Formula  Case  Functional  Remark  Result
amorphous HfO2 with 6.7 OH per nm²  reaction O-[C3H9Si]* + HfI4 → O-HfI3* + [C3H9Si]I at a full inhibitor layer of (dimethylamino)trimethylsilane (bound by SiMe3(NMe2) + H* → SiC3H9* + C2H7N; 2.5 per nm²), 1.19 nm² cell, gas at 10 Pa  transition-state theory on rev-vdW-DF2//r2SCAN+rVV10  not checked against measurements; one patch of a glass that a learned potential made; with estimated vibrations  common logarithm of the net per-site reaction rate in s⁻¹ at 150 °C, competition from other reactions ignored -17.2; common logarithm of the net per-site reaction rate in s⁻¹ at 250 °C, competition from other reactions ignored -14.3; common logarithm of the net per-site reaction rate in s⁻¹ at 350 °C, competition from other reactions ignored -12.2
hydroxylated wurtzite ZnO(0001), with 5.6 bridging OH per nm²  reaction O-H* + Ru(EtCp)2 → O-Ru(EtCp)* + EtCpH (Ru(EtCp)2 = bis(ethylcyclopentadienyl)ruthenium), 1.08 nm² cell  r2SCAN+rVV10  not checked against measurements; the polar slab has an unscreened field  final-state energy with products adsorbed, relative to reactants at infinite separation 0.21 eV; overall energy change of reaction from isolated reactants to isolated products 1.40 eV; product desorption energy 1.19 eV
bare molybdenum(110)  inhibitor layer of hexanethiol (bound by HexSH → C6H13S* + ½ H2), 1.54 nm² cell  rev-vdW-DF2//r2SCAN+rVV10  r2SCAN+rVV10 missed its lab check on layers' densities and losses  saturation uptake per unit area, until sites run out or further molecules gain over 2.0 eV less than the first 5.9 molecules per nm²
bare copper(111)  reaction [C8H20NSi]* + Ru(EtCp)2 → EtCp* + [C8H20NSi]Ru(EtCp)* (Ru(EtCp)2 = bis(ethylcyclopentadienyl)ruthenium) at a full inhibitor layer of butyl(dimethylamino)dimethylsilane (bound by SiMe2(nBu)(NMe2) → SiC8H20N* + ½ H2; 1.3 per nm²), 1.48 nm² cell  optB88-vdW//r2SCAN+rVV10  not checked against measurements; an unconfirmed saddle  transition-state energy referenced to the reactants at infinite separation 1.65 eV; energy barrier with respect to the adsorbed state 2.76 eV
bare tungsten(110)  reaction WF6 → WF5* + F*, 1.13 nm² cell  optB88-vdW//r2SCAN+rVV10  r2SCAN+rVV10 missed its lab check on barriers; a lower, reacted state exists  energy barrier with respect to the adsorbed state 0.10 eV
TiN (100), bare  reaction Ru(tmm)(CO)3 → Ru(tmm)(CO)2* + CO* (Ru(tmm)(CO)3 = tricarbonyl(trimethylenemethane)ruthenium) at a full inhibitor layer of acetone (bound by acetone → C3H5O* + ½ H2; 3.4 per nm²), 1.78 nm² cell, gas at 10 Pa  transition-state theory on rev-vdW-DF2//r2SCAN+rVV10  not checked against measurements; from a constrained structure, not a true saddle; its electronic state is in doubt; other bonds change too; with estimated vibrations  lg(k_rev/s⁻¹), T = 250 °C 6.7
bare platinum(111)  H2O adsorbed on a full inhibitor layer of acetic acid (bound by AcOH → C2H3O2* + ½ H2; 7.2 per nm²), 1.67 nm² cell  r2SCAN+rVV10  includes a rearrangement of the surface  nearest-neighbor distance from the molecule's H to surface O 1.75 Å; q_Bader of the adsorbed molecule -0.02 e
amorphous Si2N2O with 1.7 NH2, 3.4 OH and 3.4 NH per nm²  reaction N-H* + Ru(PhEt)(Et-chd) → N-Ru(PhEt)(Et-chd·H)* (Ru(PhEt)(Et-chd) = (1-ethyl-1,4-cyclohexadiene)(ethylbenzene)ruthenium), 1.18 nm² cell, gas at 10 Pa  transition-state theory on rev-vdW-DF2//r2SCAN+rVV10  this method missed its lab check on sticking probabilities; a lower path may exist; its edge-sharing tetrahedra may be unusually reactive; one patch of a glass that a learned potential made; the slab has a lower form; with estimated vibrations  log10 of the rate constant from the adsorbed state in s⁻¹ at 250 °C -4.6